Calculated properties

1. TlAgS (001) surface (space group No. 62), Ag termination above S, from the bulk band edges: r²SCAN VBM depth below vacuum 3.92 eV
2. BaZnSnS4 (space group No. 43), H interstitial (H_i): HSE (+1/−1) level relative to the valence band maximum 2.28 eV, (+1/−1) level's depth below the conduction band minimum 1.14 eV